DFT results

DFT-PBEsol gives Ag3InSn3Bi (Pmm2) a calculated energy band gap of 0.00 eV.

HSE06+D3(BJ) predicts that 1T-platinum(IV) selenide (+1% uniaxial strain parallel to [11-20]) has a calculated energy band gap of 0.00 eV. As measured, PtSe2 (1T, P-3m1) has a band gap of 0.62 eV (film, bilayer, scanning tunneling spectroscopy).

hybrid DFT (HSE06) predicts that Al7P4Sb3 (R3) has a formation energy per atom of -0.49 eV per atom.

SevenNet-l3i5 (machine-learned potential) predicts that Ta2MoCrN4 (P-6m2) has a lowest optical-branch frequency at the BZ center (negative for an imaginary mode) of 26.86 1/cm.

hybrid DFT (HSE06) predicts that GaAl2C (P6_3/mmc) has a density of electronic states g(E) within roughly 0.2 eV on either side of the Fermi level of 0.123 states/eV per atom.

r²SCAN+rVV10 predicts that SnY4S7 (P-3m1) (under 1 GPa) has a volumetric change of -2.575 %.

DFT (LDA) predicts that SrZn5 (F-43m) has a formation energy per atom of -0.03 eV per atom.

DFT (r2SCAN) predicts that PtCo3Pd (Imm2) has a net magnetization of 1.32 Bohr magnetons per atom.

DFT (LDA) predicts that Ca2V3O8 (C2/m) (-0.75% biaxial strain in the (001) plane) has a net magnetization of 0.23 Bohr magnetons per atom.

optB86b-vdW gives MnGeTe4 (C2/m) (remark: doubtful: it includes the strain energy of another functional's geometry) a formation energy per atom of -0.09 eV per atom.

SevenNet-0 (machine-learned potential) predicts that NbCo3Al2 (P4/mmm) has a stiffness matrix element C44 of 58.99 GPa, a νH of 0.404, a polycrystalline longitudinal sound velocity of 5.960 km/s, a vt (polycrystal) of 2.393 km/s and a Debye temperature from elastic constants of 346.1 K.

EAM (force field) gives Pd5Al3 (Cmmm) (remark: doubtful: it relaxed to a cell whose proportions differ from the given one's by over 8%; without LO-TO splitting) a top zone-centre optical mode of 289 1/cm.